First-principles data

Calculations on W5RuNi2 (P-4m2) with HSEsol yield a calculated energy band gap of 0.00 eV.
Calculations on VMnPt4Al2 (P4mm) with DFT-PBEsol yield a mean atomic volume of 14.2 Å³/atom.
With DFT-r2SCAN, we obtain for Li6UO6 (R-3m) ([1-100] axis strained uniaxially by +1%) an average Poisson strain of -0.295 %.
Calculations on Sr4Te3S (Pm-3m) with DFT-PBEsol yield a mean atomic volume of 34.0 Å³/atom.
With GAM, we obtain for Ba4Ni (Fdd2) ((001) plane strained biaxially by +2%) an electronic DOS in a window of about ±0.2 eV centered on the Fermi energy of 0.947 states/eV per atom, an energy relative to the unstrained structure of 2.638 meV per atom and an average in-plane stress (tensile positive) of 0.477 GPa.
With rev-vdW-DF2, we obtain for Zn2In2S2Se3 (P-3m1) a mean atomic volume of 23.7 Å³/atom.
With DFT-r2SCAN, we obtain for ZrSn2 (P6_422) a heat of formation of -0.43 eV per atom.
With DFT-PBEsol, we obtain for Ag2AuGa4 (C2/m) a mean atomic volume of 17.7 Å³/atom.
Calculations on Sc4ZrN5 (I4/m) ((100) plane strained biaxially by +0.5%) with DFT-HSE06 yield a mean atomic volume of 11.5 Å³/atom.
Calculations on NiGe3S4 (Pmmm) with SevenNet-0 (machine-learned potential) yield a lowest zone-centre optic mode frequency (negative when imaginary) of -186.0 cm^-1.
With DFT (LDA), we obtain for LiNbO3-type MgTiO3 ([1-100] axis strained uniaxially by +1.5%) (remark: doubtful) an electron effective mass m* of 1.85 m_0.
With rev-vdW-DF2, we obtain for YSc2Pd3 (P4/mmm) (at 10 GPa) an electronic DOS in a window of about ±0.2 eV centered on the Fermi energy of 0.669 states/eV per atom.
Calculations on BeMg3Te4 (P-4m2) with DFT-PBEsol yield a mean atomic volume of 30.3 Å³/atom.
Calculations on Zr8W (I4/mmm) ((001) plane strained biaxially by -0.5%) with DFT-HSE06 yield a calculated energy band gap of 0.00 eV.
With r2SCAN+rVV10, we obtain for ReTe2 (P-6m2) (using the WTe2 cell parameters) (remark: doubtful) a largest local spin magnetic moment μ_spin of 1.041 μB.
Calculations on KMg4PAs2 (P4/mmm) with DFT-PBEsol yield a hole conductivity effective mass (directional harmonic mean) of 0.585 m_0.
With DFT-PBEsol, we obtain for Nb3TaVN5 (Cm) ((001) plane strained biaxially by -1%) an energy relative to the unstrained structure of 4.884 meV per atom and an average in-plane stress (tensile positive) of -7.482 GPa.
With PET-OMat-S (machine-learned potential), we obtain for Fe3Pt4Si (I4/mmm) a mean atomic volume of 13.9 Å³/atom.
With PET-OMAD-S (machine-learned potential), we obtain for Nb3Mo13 (Amm2) (at 10 GPa) a mean atomic volume of 15.1 Å³/atom.
With AM05, we obtain for TiVCSi (P-3m1) a calculated energy band gap of 0.00 eV.
With SevenNet-l3i5 (machine-learned potential), we obtain for Li2TlNbO4 (I-42m) a heat of formation of -2.00 eV per atom.
With PET-OMat-S (machine-learned potential), we obtain for CoPt3Ni4 (Imm2) a bulk modulus B0 of 202 GPa.
With DFT-r2SCAN, we obtain for In2AlTe4 (I-4) an electronic DOS in a window of about ±0.2 eV centered on the Fermi energy of 0.332 states/eV per atom.
Calculations on CoPtSi (P4/nmm) (-0.75% uniaxial strain along [001]) with DFT-PBEsol yield an electronic DOS in a window of about ±0.2 eV centered on the Fermi energy of 0.792 states/eV per atom, an energy relative to the unstrained structure of 0.466 meV per atom and a uniaxial normal stress (compression negative) of -1.518 GPa.
With SOGGA, we obtain for Ag4In3 (I4/mmm) a mean atomic volume of 19.1 Å³/atom.
With r2SCAN+rVV10, we obtain for CSe2 (Pa-3) a mean atomic volume of 29.4 Å³/atom.
With PET-MAD-S 1.6 (machine-learned potential), we obtain for Cu2HgGeSe3Te (Aem2) a Hill shear modulus of 21.13 GPa, an E_Hill of 56.36 GPa, a max. Γ phonon freq. (computed cell) of 248.2 cm^-1, an energy per atom referenced to the Cm atomic arrangement of 2.006 meV per atom, a Poisson's ratio (Hill) of 0.333 and a polycrystalline longitudinal sound velocity of 3.618 km s⁻¹.
Calculations on CrPt5P (P4/mmm) (spins alternating (001) planes) with r2SCAN-L (remark: doubtful: it includes the strain energy of another functional's geometry) yield a total energy with respect to the ferromagnetically initialized calculation of 28.26 meV per Cr atom.
Calculations on CaGaP2O8 (C2/m) (using the BaGaP2O8 cell parameters) with DFT-PBEsol yield a calculated energy band gap of 0.00 eV.
With r2SCAN+D4, we obtain for AgInSeS (R3m) a heat of formation of -0.53 eV per atom.
Calculations on TaWNiAl (F-43m) with DFT-r2SCAN yield a mean atomic volume of 14.9 Å³/atom.
With DFT (LDA), we obtain for Mn2Ir3Ge (P6_3/mmc) (remark: not the ground state) an electronic DOS in a window of about ±0.4 eV centered on the Fermi energy of 0.867 states/eV per atom, a spin polarisation of the electronic states near the Fermi level of 11.63 % and a largest local spin magnetic moment μ_spin of 3.751 μB.